DFT results

Pt$_{8}$Ti, slab cut parallel to the (100) plane, thickness t ≈ 8 Å; DFT-PBEsol; average DOS within approximately ±0.2 eV of the Fermi level: 1.225 states/eV per atom
rhombohedral BaRh$_{2}$Zn(11$\bar{2}$0) surface in R$\bar{3}$m, no. 166, film 4.4 angstroms in thickness; r2SCAN+SOC; average DOS within approximately ±0.2 eV of the Fermi level: 1.071 states/eV per atom